{"formula": "MoOCl₂ on Mo(321)", "xc": "rev-vdW-DF2", "remark": "some starts fell apart, so it may be short-lived", "ZPE change on adsorption [eV]": 0.03, "net Bader charge of the adsorbate [e]": -1.69, "work function change upon adsorption at one adsorbate per 1.11 nm² [eV]": 0.14, "largest harmonic frequency of the adsorbed species [cm-1]": 469}
{"formula": "adsorbed SiCl₃I on Si–Ti-terminated C54-TiSi₂(131) (lattice constants ordered a < b < c)", "xc": "rev-vdW-DF2", "remark": "an adsorbate has partly split; some starts fell apart, so it may be short-lived", "ZPE change on adsorption [eV]": -0.02, "net Bader charge of the adsorbate [e]": -1.09, "work function change upon adsorption at one adsorbate per 1.11 nm² [eV]": 0.79, "largest harmonic frequency of the adsorbed species [cm-1]": 499}
{"formula": "cyclic C(CHCH₃)CHCHCHCH adsorbed on the Ru(101̄1) surface", "xc": "rev-vdW-DF2", "ZPE change on adsorption [eV]": -0.06, "net Bader charge of the adsorbate [e]": -0.59, "work function change upon adsorption at one adsorbate per 0.93 nm² [eV]": -1.03, "largest harmonic frequency of the adsorbed species [cm-1]": 3069}
{"formula": "CH₃N(CH₃)CH₂C(CH₃)O/NiSi(010) (Ni/Si-terminated, axis convention b < a < c)", "xc": "rev-vdW-DF2", "ZPE change on adsorption [eV]": 0.09, "net Bader charge of the adsorbate [e]": -1.31, "work function change upon adsorption at one adsorbate per 1.16 nm² [eV]": -0.97, "largest harmonic frequency of the adsorbed species [cm-1]": 3057}
{"formula": "CH₄–MoSi₂(110) adsorption system (tetragonal substrate, molybdenum/silicon surface termination)", "xc": "rev-vdW-DF2", "ZPE change on adsorption [eV]": 0.02, "net Bader charge of the adsorbate [e]": -0.02, "work function change upon adsorption at one adsorbate per 1.25 nm² [eV]": -0.24, "largest harmonic frequency of the adsorbed species [cm-1]": 3068}
{"formula": "PH₃ on Rh(111)", "xc": "rev-vdW-DF2", "ZPE change on adsorption [eV]": 0.1, "net Bader charge of the adsorbate [e]": 0.27, "work function change upon adsorption at one adsorbate per 1.01 nm² [eV]": -0.69, "largest harmonic frequency of the adsorbed species [cm-1]": 2334}